{"compound": "CeCuNTe", "space_group": "P4/nmm", "method": "r2SCAN meta-GGA", "per-atom electron population of the occupied Ce(5d) states": 1.7, "centre of gravity of the occupied Ce 5d states with respect to the top of the valence band [eV]": -3.43, "per-atom electron population of the occupied Ce(4f) states": 1.0, "centre of gravity of the occupied Ce 4f states with respect to the top of the valence band [eV]": -1.93, "per-atom electron population of the occupied Cu(3d) states": 9.8, "centre of gravity of the occupied Cu 3d states with respect to the top of the valence band [eV]": -2.75}
{"compound": "La2CuZn16", "space_group": "R3m", "method": "r2SCAN meta-GGA", "per-atom electron population of the occupied Zn(3d) states": 10, "E_F-referenced center of mass of the occupied Zn 3d partial DOS [eV]": -7.59}
{"compound": "Ti4RhIn3 intermetallic", "space_group": "P4/mmm", "method": "r2SCAN meta-GGA", "per-atom electron population of the occupied In(5p) states": 2.5, "E_F-referenced center of mass of the occupied In 5p partial DOS [eV]": -3.17}
{"compound": "ZnCrIrO6", "space_group": "P42nm", "method": "r2SCAN meta-GGA", "per-atom electron population of the occupied Zn(3d) states": 9.9, "E_F-referenced center of mass of the occupied Zn 3d partial DOS [eV]": -5.17, "per-atom electron population of the occupied Cr(3d) states": 4.0, "E_F-referenced center of mass of the occupied Cr 3d partial DOS [eV]": -3.17, "per-atom electron population of the occupied Ir(5d) states": 6.2, "E_F-referenced center of mass of the occupied Ir 5d partial DOS [eV]": -4.89}
{"compound": "C26H22N4O6", "space_group": "P-1", "method": "r2SCAN+rVV10", "per-atom electron population of the occupied N(2p) states": 3.4, "centre of gravity of the occupied N 2p states with respect to the top of the valence band [eV]": -4.88}
{"compound": "Hf4PTe5", "space_group": "C2/m", "method": "r2SCAN+rVV10", "per-atom electron population of the occupied Te(5p) states": 4.4, "E_F-referenced center of mass of the occupied Te 5p partial DOS [eV]": -2.99}
{"compound": "LaCo4Ga intermetallic", "space_group": "P6/mmm", "method": "r2SCAN meta-GGA", "per-atom electron population of the occupied La(5d) states": 2.5, "E_F-referenced center of mass of the occupied La 5d partial DOS [eV]": -2.74, "per-atom electron population of the occupied La(4f) states": 0.2, "E_F-referenced center of mass of the occupied La 4f partial DOS [eV]": -1.89, "per-atom electron population of the occupied Co(3d) states": 7.7, "E_F-referenced center of mass of the occupied Co 3d partial DOS [eV]": -2.58}
{"compound": "BaCu6Ge2S8", "space_group": "Pbcm", "method": "r2SCAN meta-GGA", "per-atom electron population of the occupied Ba(5p) states": 6.0, "centre of gravity of the occupied Ba 5p states with respect to the top of the valence band [eV]": -13.21, "per-atom electron population of the occupied Cu(3d) states": 9.8, "centre of gravity of the occupied Cu 3d states with respect to the top of the valence band [eV]": -1.94, "per-atom electron population of the occupied Ge(4s) states": 1.2, "centre of gravity of the occupied Ge 4s states with respect to the top of the valence band [eV]": -10.86}